Q: What does MACE-MPA-0 (machine-learned potential) give for Zn5S4Te (P3m1)?
A: The E_form is -0.71 eV/atom.

Task: estimate the HSE06 hybrid DFT result for SrTaNO2 (I4cm).
Answer: E_form -2.46 eV/atom

Q: What does r2SCAN meta-GGA give for elpasolite-type NaK2GaF6 (Fm-3m)?
A: The E_form is -3.09 eV/atom.

Q: What does HSE06 hybrid DFT give for ZrZnAl2 (P4/mmm)?
A: The E_form is -0.53 eV/atom.